Calculated properties

r2SCAN gives Ta₃Ge₄Si₂ in C222 (uniaxial strain ε = -2% along [001]) a longest distance from Ta to its first shell of neighbours of 2.920 Å and a mean transverse strain of 0.390 %.
PBEsol gives AlTaO₄ (aluminum orthotantalate) in Pbcn (uniaxial strain ε = -2% along [010]) a longest distance from Ta to its first shell of neighbours of 2.062 Å and a mean transverse strain of 0.592 %.
r2SCAN predicts that LaTaN₂O in Fmmm has a longest distance from Ta to its first shell of neighbours of 2.068 Å.
PBE+D3(BJ) predicts that GaTaSe₄ in P2/m (uniaxial strain ε = +3% along [001]) has a longest distance from Ta to its first shell of neighbours of 2.618 Å and a mean transverse strain of -0.692 %.
PBEsol predicts that TaW in Cmmm (-3.6% (100) biaxial strain) has a longest distance from Ta to its first shell of neighbours of 2.762 Å and a strain normal to the (100) plane of 3.857 %.
r2SCAN gives TiTaVSi₆ in P2 (uniaxial strain ε = +2% along [010]) a longest distance from Ta to its first shell of neighbours of 2.718 Å and a mean transverse strain of -0.281 %.
PBEsol predicts that TiTaW in Imma (uniaxial strain ε = -3.6% along [001]) has a longest distance from Ta to its first shell of neighbours of 3.202 Å and a mean transverse strain of 1.332 %.
r²SCAN+D3(BJ) gives TaNbW2Se8 in Pmm2 (-3.6% biaxial strain in the (010) plane) a longest distance from Ta to its first shell of neighbours of 2.554 Å and a strain normal to the (010) plane of 1.355 %.
r2SCAN gives Ta₃Ti₂C₅ in C2/m (uniaxial strain ε = -0.75% along [010]) a longest distance from Ta to its first shell of neighbours of 2.243 Å and a mean transverse strain of 0.119 %.
PBEsol predicts that Y3TaO7 in C2221 (-2% uniaxial strain along [010]) has a longest distance from Ta to its first shell of neighbours of 2.016 Å and a mean transverse strain of 0.569 %.
PBEsol gives TaAs2 in C2/m (-0.8% biaxial strain in the (010) plane) a longest distance from Ta to its first shell of neighbours of 3.391 Å and a strain normal to the (010) plane of 0.521 %.
PBE+D3(BJ) gives TaMo3S5Te3 in Pm (-2.4% biaxial strain in the (001) plane) a longest distance from Ta to its first shell of neighbours of 2.389 Å and a strain normal to the (001) plane of 1.075 %.